With rSCAN, we obtain for AsK₂Pb₂Sb [P3m1] a calculated E_gap of 0.42 eV.
Calculations on CdSe₄TeZn₄ (112̄0) [R3m] (slab thickness = 8.2 Å) with DFT-HSE06 yield a calculated E_gap of 2.45 eV.